Calculations on MoO2Cl2 adsorbed on a full inhibitor layer of trimethoxy(propyl)silane (bound by Si(nPr)(OMe)3 + H* → SiC5H13O2* + CH4O; 2.8 per nm²) on non-crystalline SiO2 with 4.1 surface OH groups per square nanometer (lateral cell area: 1.45 nm²) with optB88-vdW//r²SCAN+rVV10 (remark: not checked against measurements; one patch of a glass that a learned potential made; the slab has a lower form) yield an adsorption energy of the intact molecule, negative when bound of -0.51 eV.
With optB88-vdW//r²SCAN+rVV10, we obtain for HfI4 adsorbed on a full inhibitor layer of butanethiol (bound by BuSH → C4H9S* + ½ H2; 5.7 per nm²), less one molecule per cell, on clean (0001) facet of Ru (lateral cell area: 1.57 nm²) (remark: not checked against measurements; it binds more strongly between the inhibitors) an adsorption energy of the intact molecule, negative when bound of -0.97 eV.
Calculations on tricarbonyl(cycloheptatriene)molybdenum adsorbed on a full inhibitor layer of acetylacetone (enol) (bound by Hacac + NH2* → C5H7O2* + NH3; 3.4 per nm²), less one molecule per cell, on amorphous Si3N4 with surface densities of 4.3 NH2 and 4.3 NH per nm² (lateral cell area: 1.16 nm²) with HSE06-D3(BJ)//r²SCAN+rVV10 (remark: not checked against measurements; one patch of a glass that a learned potential made; the slab has a lower form) yield an adsorption energy of the intact molecule, negative when bound of -0.71 eV.
With r²SCAN+rVV10, we obtain for dichlorobis(cyclopentadienyl)hafnium adsorbed on a full inhibitor layer of acetylacetone (enol) (bound by Hacac → C5H7O2* + ½ H2; 2.7 per nm²) on clean (110) facet of W (lateral cell area: 1.48 nm²) (remark: not checked against measurements) an adsorption energy of the intact molecule, negative when bound of -0.54 eV.